1. Ge-doped InGaZnO₄ (R3m, 25% of In sites substituted, 3.1×10²¹ cm⁻³), crystal with Ga and Zn in separate layers, periodic array of neutral dopants, at the undoped r2SCAN lattice, site symmetry 3m: DFT-r2SCAN (remark: not checked against measurements) mean NN distance dNN of Ge 1.984 Å, minimum nearest-neighbor bond length d_min of Ge 1.980 Å, largest first-shell Ge–neighbor separation 1.989 Å, Ge off-centering distance 0.00 Å, average first-nearest-neighbor (1NN) distance at the host site prior to substitution 2.188 Å
2. 4H-SiC (P63mc) with a substitutional Ge concentration of 3.0×10²¹/cm³ (6.25% of Si lattice sites), periodic array of neutral dopants, site beside 4 C (hexagonal), at the undoped r2SCAN lattice, site symmetry 3m: DFT-r2SCAN (remark: not checked against measurements; another form is close in energy, and other methods may prefer it) mean NN distance dNN of Ge 1.949 Å, minimum nearest-neighbor bond length d_min of Ge 1.944 Å, largest first-shell Ge–neighbor separation 1.965 Å, Ge off-centering distance 0.00 Å, average first-nearest-neighbor (1NN) distance at the host site prior to substitution 1.888 Å, average linear lattice strain if the cell were allowed to relax 0.313 %
3. β-Ga2O3 (C2/m) with Ge on 1.67% of the Ga sites (6.3×10²⁰ cm⁻³), periodic array of neutral dopants, site beside 4 O, at the undoped r2SCAN lattice, site symmetry m: DFT-r2SCAN (remark: not checked against measurements; another form is close in energy, and other methods may prefer it) mean NN distance dNN of Ge 1.775 Å, minimum nearest-neighbor bond length d_min of Ge 1.765 Å, largest first-shell Ge–neighbor separation 1.786 Å, Ge off-centering distance 0.01 Å, average first-nearest-neighbor (1NN) distance at the host site prior to substitution 1.847 Å, average linear lattice strain if the cell were allowed to relax 0.120 %
4. GaAs (F-43m) at a substitutional Ge doping level of 3.4×10²⁰ cm⁻³ (As-site dopant fraction x = 1.56%), periodic array of neutral dopants, at the undoped r2SCAN lattice, site symmetry -43m: DFT-r2SCAN (remark: not checked against measurements) mean NN distance dNN of Ge 2.408 Å, Ge off-centering distance 0.00 Å, average first-nearest-neighbor (1NN) distance at the host site prior to substitution 2.454 Å
5. InAs (F-43m) at a substitutional Ge doping level of 6.6×10²⁰ cm⁻³ (In-site dopant fraction x = 3.7%), periodic array of neutral dopants, at the undoped r2SCAN+rVV10 lattice, site symmetry -43m: DFT-r2SCAN (remark: not checked against measurements) mean NN distance dNN of Ge 2.530 Å, Ge off-centering distance 0.00 Å, average first-nearest-neighbor (1NN) distance at the host site prior to substitution 2.634 Å
6. GaN (hexagonal, P63mc) with 6.25% Ge occupancy on the Ga site (2.7×10²¹ cm⁻³), periodic array of neutral dopants, at the undoped r2SCAN lattice, site symmetry 3m: DFT-r2SCAN (remark: not checked against measurements) mean NN distance dNN of Ge 1.909 Å, Ge off-centering distance 0.00 Å, average first-nearest-neighbor (1NN) distance at the host site prior to substitution 1.948 Å
7. InP (F-43m) at a substitutional Ge doping level of 6.1×10²⁰ cm⁻³ (In-site dopant fraction x = 3.12%), periodic array of neutral dopants, at the undoped r2SCAN+rVV10 lattice, site symmetry -43m: DFT-r2SCAN (remark: not checked against measurements) mean NN distance dNN of Ge 2.439 Å, Ge off-centering distance 0.00 Å, average first-nearest-neighbor (1NN) distance at the host site prior to substitution 2.549 Å
8. InP (F-43m) with a substitutional germanium concentration of 1.2×10²¹ cm⁻³ (6.25% of the phosphorus sublattice), periodic array of neutral dopants, at the undoped r2SCAN+rVV10 lattice, site symmetry -43m: DFT-r2SCAN (remark: not checked against measurements) mean NN distance dNN of Ge 2.574 Å, Ge off-centering distance 0.00 Å, average first-nearest-neighbor (1NN) distance at the host site prior to substitution 2.549 Å
9. 3C polytype of SiC (F-43m) in which germanium substitutes for 1.56% of the silicon atoms (7.6×10²⁰ dopants per cm³), periodic array of neutral dopants, at the undoped r2SCAN lattice, site symmetry -43m: DFT-r2SCAN (remark: not checked against measurements) mean NN distance dNN of Ge 1.957 Å, Ge off-centering distance 0.00 Å, average first-nearest-neighbor (1NN) distance at the host site prior to substitution 1.887 Å
10. GaN (P63mc) with Ge on 2.78% of the N sites (1.2×10²¹ cm⁻³), periodic array of neutral dopants, at the undoped r2SCAN lattice, site symmetry 3m: DFT-r2SCAN (remark: not checked against measurements) mean NN distance dNN of Ge 2.237 Å, minimum nearest-neighbor bond length d_min of Ge 2.224 Å, largest first-shell Ge–neighbor separation 2.242 Å, Ge off-centering distance 0.08 Å, magnetic moment per dopant atom 0.84 μ_B, average first-nearest-neighbor (1NN) distance at the host site prior to substitution 1.948 Å
11. GaN:Ge (P6_3mc, N_Ge = 9.2×10²⁰ cm⁻³, substitutional on 2.08% of the N sublattice), periodic array of neutral dopants, at the undoped r2SCAN lattice, site symmetry 3m: DFT-r2SCAN (remark: not checked against measurements) mean NN distance dNN of Ge 2.252 Å, minimum nearest-neighbor bond length d_min of Ge 2.233 Å, largest first-shell Ge–neighbor separation 2.259 Å, Ge off-centering distance 0.05 Å, magnetic moment per dopant atom 1 μ_B, average first-nearest-neighbor (1NN) distance at the host site prior to substitution 1.948 Å